DFT results

Crystal  Symmetry  Theory  Remark  Energy of mixing from MgGeO3 and MgSiO3 in the R32 structure [meV/atom]
Mg2SiGeO6  R3  MS2  doubtful: it includes the strain energy of another functional's geometry  -1.356